aluminum nitride, N-on-Al antisite (NAl), M_tot = 1 μ_B at q = +3, M_tot = 0 μ_B at q = +2, metastable state at q = +2 | HSE | configuration coordinate displacement ΔQ for the +3/+2 transition 1.33 amu^½ Å | maximum atomic displacement between charge states +3 and +2 0.14 angstrom
surface reaction CHNC(a) → CH(a) + CN(a) over Si-terminated IrSi(011) (axes b < a < c) | rev-vdW-DF2 | N-C bond length in the transition state (breaking bond) 2.17 angstrom | magnitude of the imaginary frequency at the transition state in the rigid-slab approximation 314 cm^-1 | net Bader charge of the adsorbate at the transition state -1.11 e | zero-point energy correction to the forward activation energy -0.08 eV